[r²SCAN+rVV10] MgY4P4O in P-43m: calculated energy band gap = 0.38 eV
[PBE0@PBE] orthorhombic SbNbF8 in Cmmm: calculated energy band gap = 4.43 eV
[revTPSS] orthorhombic intermetallic Nb3MoRu5Co3 in Pmm2, uniaxial strain ∥ [001]: +2%, transverse dimensions constant: calculated energy band gap = 0.00 eV
[HSE06] 2H-SiC, initially wurtzite: calculated energy band gap = 3.19 eV [experimental value: band gap = 3.3 eV (2H)]